## methylated amorphous SiO2 (a model of SiOCH), with 2.8 Si-CH3 and 1.4 OH per nm², reaction Ru(PhEt)(Et-chd) → Ru(PhEt)* + Et-chd (Ru(PhEt)(Et-chd) = (1-ethyl-1,4-cyclohexadiene)(ethylbenzene)ruthenium), 1.45 nm² cell
r2SCAN+rVV10 results
remark: this method missed its lab check on barriers; a lower path may exist; from a constrained structure, not a true saddle; one patch of a glass that a learned potential made; the slab may have a lower form
activation barrier (from the adsorbed state): 1.84 eV
transition-state energy (relative to the separated reactants): 0.93 eV